Computed values

When La2FeTe in R-3m is calculated with WC, the average DOS within approximately ±0.2 eV of the Fermi level is 1.498 states/eV per atom, the mean Fermi velocity ⟨vF⟩ is 1.912 10⁵ m/s, the spin polarization near EF is -50.54 % and the largest local magnetic moment (spin contribution) is 2.128 μ_B.
When AgAl2S4 in P-42m is calculated with HSE06, the average DOS within approximately ±0.2 eV of the Fermi level is 0.478 states/eV per atom.
When TiCoNi2 in P4/mmm is calculated with r2SCAN, the average DOS within approximately ±0.2 eV of the Fermi level is 0.467 states/eV per atom, the mean Fermi velocity ⟨vF⟩ is 2.247 10⁵ m/s, the spin polarization near EF is -87.21 %, the isotropic shear modulus μ (Hill approximation) is 112.4 GPa, the Young's modulus E in the Hill approximation is 285.0 GPa and the c11 is 295.8 GPa.
When MoCu3 in Pmmn is calculated with LDA, the average DOS within approximately ±0.2 eV of the Fermi level is 0.861 states/eV per atom.
We ran MS0 on W6PtRh in P4/mmm (+2% uniaxial strain along [001], other dimensions held) and found that its average DOS within approximately ±0.2 eV of the Fermi level is 0.864 states/eV per atom.
We ran HSE06 on Ni2PdSn2 in P3m1 (+1% biaxial strain in the (0001) plane) and found that its average DOS within approximately ±0.2 eV of the Fermi level is 0.324 states/eV per atom.
We ran PBEsol on Ti2WMoC4 in C2/m and found that its average DOS within approximately ±0.2 eV of the Fermi level is 0.324 states/eV per atom, its isotropic shear modulus μ (Hill approximation) is 224.5 GPa, its Young's modulus E in the Hill approximation is 546.8 GPa, its Poisson's ratio (Voigt–Reuss–Hill average) is 0.218, its longitudinal wave speed cL in a polycrystal is 8.408 km/s and its transverse sound velocity vt of the polycrystalline aggregate is 5.049 km/s.
When SnSi7C2 in Cm is calculated with LDA, the average DOS within approximately ±0.2 eV of the Fermi level is 0.048 states/eV per atom.